Computed values

Calculations on arsenic replacing bismuth (site 1 of 2) in monoclinic BaBiO3 (C2/m) (dopant: As, 12.5%) with DFT-HSE06 yield a lattice constant a of 10.62 angstrom, a b-axis lattice constant of 6.072 angstrom, a c-axis lattice parameter of 6.114 angstrom, a mean dopant-site bond length (CN = 6) of 1.887 angstrom and a relative change in volume per atom of -2.539 %.